r2SCAN+rVV10 gives the band of the bend of OH bonded to Si (mixed with the antisymmetric Si-O stretch of OH bonded to Si; the 3rd highest in wavenumber of 4 such; one mode per cell) at the reacting site before the step O-H* + HfCl4 → O-HfCl3* + HCl on amorphous SiO<sub>2</sub> surface model (OH coverage = 4.1 nm⁻²) (1.5 nm² cell) (remark: such values missed their lab check in r2SCAN+rVV10; one small patch, and a learned potential made the glass) a harmonic frequency of 955 cm⁻¹.
LAK on r2SCAN geometries predicts that an In atom (bonded to 5 O at 2.02 to 2.36 Å) in amorphous InGaZnO4 of low density (5.24 g/cm³) (defect-free, quenched sample 4) (remark: such values missed their lab check, which had only other elements; a learned potential made the glass) has a C_Q(¹¹⁵In) of 144 MHz.